Simulation summary

Q: What does r2SCAN+rVV10 give for orthorhombic Co₂Ni₂InSnSb₂ [Pmm2, No. 25]?
A: The volume is 16.7 Å³/atom.

Q: What does PET-OMat-S (machine-learned potential) give for hexagonal Co₅Ge₃ [P6₃/mcm, No. 193]?
A: The volume is 12.6 Å³/atom.